Hf2 Se6 Zr1 in C2/m by r2SCAN+SOC (remark: The undoped crystal's own electrons and holes change the coefficient by 10 μV/K or more up to 10¹⁸ per cm³ at 600 K and up to 10¹⁹ at 900 K, and the second set's often at heavier doping and lower temperature too. Those values hang on the gap, and on giving electrons and holes the same relaxation time. r2SCAN usually makes a gap too narrow. HSE06 gives these bands a gap of 0.77 eV) → Seebeck coefficient along the maximum-conductivity direction at zero doping and T = 300 K 82 uV/K, Seebeck coefficient along the maximum-conductivity direction at zero doping and T = 600 K -14 uV/K, Seebeck coefficient along the maximum-conductivity direction at zero doping and T = 900 K -50 uV/K, S (undoped, second-best conducting axis, 300 K) 244 uV/K, S (undoped, second-best conducting axis, 600 K) 52 uV/K, S (undoped, second-best conducting axis, 900 K) 0 uV/K
C2H3O7PU in P2_1/c, P(2p3/2) photoemission peak by HSE06 → binding energy relative to the valence band maximum 129.98 eV
Hf1 Ho2 S5 in Pnma, at 300 K by r²SCAN → κL,a 2.6 W m-1 K-1, lattice thermal conductivity κl in the b direction 3.4 W m-1 K-1, κL,c 3.3 W m-1 K-1
BaLa2IrO6(O2) in P2/m by r²SCAN → mean Ba on-site force constant 92 N/m, mean La on-site force constant 169 N/m, mean Ir on-site force constant 715 N/m, mean O on-site force constant 180 N/m
F5 Fe6 O7 in C2, at 300 K by r2SCAN+U → κL,a 5.4 W m-1 K-1, lattice thermal conductivity κl in the b direction 7.5 W m-1 K-1, κL,c 4.2 W m-1 K-1
Be4 Cd1 Te5 in I-4m2, mobile holes (h⁺) by HSE06+SOC → maximum power factor divided by relaxation time at 300 K with a Seebeck coefficient magnitude of at least 100 μV/K 5.3 ×10¹⁰ W/(m K² s)
As3 Sr2 Zn2 in C2/m, at 300 K by r²SCAN → median heat-carrier MFP 25 nm, median group velocity of heat-carrying phonons 2.3 km/s, median lifetime of heat-carrying phonons 11 ps
La6 O12 Rh1 in R-3 by r²SCAN → La phonon band center 135 cm⁻¹, Rh phonon band center 246 cm⁻¹, O phonon band center 351 cm⁻¹
Cu1 La3 Mg3 Pt2 in P-62m by r²SCAN → critical temperature Tc (Coulomb pseudopotential μ* = 0.10) 1.1 K, critical temperature Tc (Coulomb pseudopotential μ* = 0.16) 0.29 K
Fe2 S1 Se1 in P4mm, at 300 K by r2SCAN+rVV10 → median group velocity of heat-carrying phonons along the direction of highest thermal conductivity 1.9 km/s, median τ of heat-carrying phonons along the κ_max direction 15 ps
CrB-type vanadium monoboride, V(2p) photoemission peak, reference: vanadium, in space group 229 by r²SCAN → XPS binding energy referenced to EF 512.88 eV, XPS chemical shift 0.78 eV, initial-state contribution to the core-level shift 0.59 eV, final-state relaxation component of ΔBE 0.18 eV
Co1 N3 Sr1 in C2/m by r²SCAN → theoretical minimum direct energy gap 0.55 eV
Sr2NCl in R-3m by r²SCAN → isochoric specific heat capacity (298 K) 0.411 J g⁻¹ K⁻¹
HgZn2S3 in Fdd2 by r2SCAN+SOC → thermoelectric power of the undoped crystal at 900 K -519 uV/K
Cu2HgGeTeS3 in Cm, electrons by r2SCAN+SOC (remark: The undoped crystal's own electrons and holes change the coefficient by 10 μV/K or more up to 10¹⁹ per cm³ at 600 K and up to 10¹⁹ at 900 K, and the second set's often at heavier doping and lower temperature too. Those values hang on the gap, and on giving electrons and holes the same relaxation time. r2SCAN usually makes a gap too narrow. HSE06 gives these bands a gap of 0.80 eV) → maximum S²σ/τ at 300 K 2.4 ×10¹⁰ W/(m K² s), maximum S²σ/τ at 600 K 9.0 ×10¹⁰ W/(m K² s), maximum S²σ/τ at 900 K 19 ×10¹⁰ W/(m K² s)
In5As3S3 in Pmm2 by r2SCAN+rVV10 → mean In on-site force constant 144 N/m, mean As on-site force constant 164 N/m, mean S on-site force constant 114 N/m
Fe1 O6 Sc1 Te1 in P4_2nm, at 600 K by r2SCAN+U → lattice contribution to the thermal conductivity along a within one grain of size 100 nm 5.1 W m-1 K-1, lattice contribution to the thermal conductivity along b within one grain of size 100 nm 5.1 W m-1 K-1, κL ∥ c (within one 100 nm grain) 4.9 W m-1 K-1
Ca2Ag2IrO6 in C2/m by r²SCAN (remark: may be too low, without LO-TO splitting) → highest lattice vibrational frequency 690 cm⁻¹
chalcopyrite copper indium sulfide by r²SCAN → Δa/a0 in percent at a ΔV/V0 of 1% 0.35, axial strain εc (%) at a volume strain of 1% 0.31
ThTc2 in P63/mmc by r²SCAN → ΔSC 0.40 meV, spread in the pairing gap Δ 36 %, London penetration length 69 nm, superconducting coherence length 120 nm, electronic heat capacity coefficient renormalised by electron-phonon coupling 8.6 mJ/(K² mol of formula units), sum of the spin-up and spin-down DOS at the Fermi energy 0.70 per eV per atom
Mo1 Se4 W1 in P-6m2 by r2SCAN and r2SCAN+rVV10 (remark: signs depend on the cell's orientation) → r22^ion 0.10 pm/V
Ag2CdGeS4 in Pna21 by r²SCAN → mean Ag on-site force constant 43 N/m, mean Cd on-site force constant 90 N/m, mean Ge on-site force constant 245 N/m, mean S on-site force constant 136 N/m
Ba2 Bi1 In1 Se5 in Cmc2_1 by HSE06+SOC → intrinsic carrier conc. (T = 900 K) 4.9e+15 cm^-3
TlPO3 (thallium metaphosphate) in P2_1/c, mobile holes (h⁺) by r2SCAN+SOC → thermopower at 600 K for a doping level of 1e+18 cm⁻³ 804 uV/K, thermopower at 600 K for a doping level of 1e+19 cm⁻³ 605 uV/K, thermopower at 600 K for a doping level of 1e+20 cm⁻³ 407 uV/K, thermopower at 600 K for a doping level of 1e+21 cm⁻³ 214 uV/K